First-principles data

Li4Sn3Se5 [R-3m, No. 166] was studied in HSEsol, where its magnetization M equals 0.00 μB per atom.
RbTlAu2Br6 [P2_1/m, No. 11] was studied in r2SCAN+rVV10, where its magnetization M equals 0.00 μB per atom.
ThOsTe [F-43m, No. 216] was studied in r2SCAN, where its magnetization M equals 0.00 μB per atom.
Within PBE0, Na3RhH4 [I4/mmm] is found to have a magnetization M of 0.00 μB per atom.
RbClO4 [P2_1/m, No. 11] was studied in r2SCAN, where its magnetization M equals 0.00 μB per atom.
Within r2SCAN, AlPO4-34 [R-3] is found to have a magnetization M of 0.00 μB per atom.
Within r2SCAN, NaEr(PO4)F [C2/m, No. 12] (remark: 4f moments left out) is found to have a magnetization M of 0.00 μB per atom.
NaEuPO4 [P1, No. 1] was studied in r2SCAN (remark: the magnetic order is undecided), where its magnetization M equals 1.00 μB per atom.
NaLiS [P-43m, No. 215] was studied in r2SCAN+rVV10, where its magnetization M equals 0.00 μB per atom.
Sr3Al2P4 [C2/c, No. 15] was studied in HSE06, where its magnetization M equals 0.00 μB per atom.
Within r2SCAN+rVV10, AlIrS3 [R3c, No. 161] is found to have a magnetization M of 0.00 μB per atom.
NiGe(OH)6 [R3, No. 146] was studied in r2SCAN+U+rVV10, where its magnetization M equals 0.00 μB per atom.
Within r2SCAN+U, Mn2Mo2O7F2 [P2/m, No. 10] is found to have a magnetization M of 0.00 μB per atom.
Within r2SCAN, KSbKr2F6 [Fm-3m, No. 225] is found to have a magnetization M of 0.00 μB per atom.
Within r2SCAN, Pb2Cu2F15 [P321] is found to have a magnetization M of 0.00 μB per atom.
Zr2Pb [I4/mmm] was studied in r2SCAN, where its magnetization M equals 0.00 μB per atom.